wurtzite AlN in P63mc, S on N's site next to a vacancy of Al, charge +1, spin 3/2, about Cs symmetry, nucleus: Al with 4 N at 1.87 to 1.88 Å, 1.88 Å from the atom with the most spin, mean of 2 alike
functional: DD-PBE0 on HSE06 geometries
remark: the ground state is unsure; the isotropic part lacks core polarization
a_iso(²⁷Al): -9.02 MHz
axial part b of the aluminum-27 hyperfine interaction (A∥ = A_iso + 2b): 0.45 MHz

alpha-Al2O3, molybdenum at the aluminum position (Mo_Al), charge +1, spin 1, about C1 symmetry, nucleus: Al with 6 O at 1.85 to 1.97 Å, 3.27 Å from the atom with the most spin
functional: DD-PBE0 on HSE06 geometries
remark: the isotropic part lacks core polarization
a_iso(²⁷Al): 6.25 MHz
axial part b of the aluminum-27 hyperfine interaction (A∥ = A_iso + 2b): 0.80 MHz